Simulation summary

When Al₇P₆As (Imm2) is calculated with DSH, the calculated widest gap near the Fermi level is 2.379 eV and the calculated gap between filled and empty levels is 2.379 eV.
When Ti replacing Mg (TiMg) in chalcopyrite magnesium germanium arsenide (1 of 8 replaced) is calculated with HSE06 hybrid DFT, the calculated widest gap near the Fermi level is 1.189 eV, the calculated gap between filled and empty levels is 1.189 eV, the net spin moment of the cell is 2 μB and the largest spin moment on one atom is 1.490 μB.
We ran r2SCAN+D3(BJ) on MgCd2HgTe4 (Pm) and found that its calculated widest gap near the Fermi level is 0.951 eV and its calculated gap between filled and empty levels is 0.951 eV.
We ran r2SCAN+SOC on InAl3P3As (Amm2) and found that its calculated widest gap near the Fermi level is 1.238 eV and its calculated gap between filled and empty levels is 1.238 eV.